Simulation summary

[r2SCAN+U+rVV10] Ni6GeO8 (Cmmm): largest local moment = 1.68 Bohr magnetons, volume magnetization μ0M = 0.00 T, E(lowest non-FM order) − E(FM) = -78.9 meV per magnetic atom
[r2SCAN+rVV10] GaSb (Pbam): net spin moment = 0.00 μ_B/atom
[r2SCAN+rVV10] Ba4GeSb4 (P-43n): ΔEf = -1.08 eV per atom
[r2SCAN, of the electrons alone, at long wavelengths] Ba2HfO4 (I4/mmm): refractive index anisotropy (Δn) = 0.026, optical index n = 2.018
[r2SCAN] ordered Cs2Te1.5S1.5 (P1): electronic dielectric permittivity εel (r2SCAN meta-GGA) = 5.25
[HSE06+D3] ZnAlNOF6 (Ima2): calculated smallest valence-to-conduction band separation at the same k-point = 3.89 eV, mass density = 3.11 g/cm³, decomposition energy (negative if stable) = -2 meV per atom
[r2SCAN] Zn2SiS2 (Pmn21): net spin moment = 0.00 μ_B/atom
[r2SCAN] TlBaMg3V3O12 (C2/c): mass density = 4.80 g/cm³, decomposition energy (negative if stable) = 51 meV per atom, atomisation energy per atom = 5.58 eV per atom
[r2SCAN] Rb2WO3(SeO3) (Pnma), (011) surface: E_surf = 0.28 J/m2
[r2SCAN+U] Be15FeO16 (Cm): largest local moment = 3.15 Bohr magnetons, volume magnetization μ0M = 0.00 T, E(lowest non-FM order) − E(FM) = -3 meV per magnetic atom
[r2SCAN+rVV10] Be6SnTe8 (P-42m), (111) surface (remark: may be polar): E_surf = 0.59 J/m2
[r2SCAN+rVV10] Sr2LaY2Se4I2 (I4mm): ΔEf = -2.02 eV per atom
[r2SCAN] ordered Sr0.5Ca0.5CoN (P4/mmm), temperature: 300: r2SCAN BTE 4ph share of heat-carrying phonon scattering at T = 300 K = 12.9 %, Λ50 at 300 K (phonon BTE, r2SCAN) = 31.2 nm
[r2SCAN+rVV10] BaSnGePN5 (P212121): modulus of elasticity in shear = 62 GPa, E = 158 GPa
[r2SCANh] CaSn3S4 (R3) (remark: without LO-TO splitting): top zone-centre optical mode = 233 1/cm
[r2SCAN+D4] silicon monoarsenide (R3m): mass density = 3.73 g/cm³, decomposition energy (negative if stable) = 15 meV per atom; vs lab value: SiAs (C2/m): density = 3.76 g/cm³